Calculated properties

Compound	Symmetry	System	Method	Result
RuIr₂Co	-	(100) film, ~8 Å thick ({110} of the parent tetragonal lattice), outermost Ru replaced by Ni	DFT (r2SCAN)	DOS within ~0.2 eV of EF 0.978 states/eV per atom; spin polarization ratio near the Fermi energy -7.32 %; maximum atom-resolved spin moment 2.087 μB
Hf₃TiIn(001) surface	No. 63	slab thickness = 8.7 Å	hybrid DFT (HSE06)	DOS within ~0.2 eV of EF 0.736 states/eV per atom